[HSE06] ilmenite-type ZnGeO3: calculated Eg^dir = 4.68 eV, calculated electronic band gap Eg with SOC included = 4.49 eV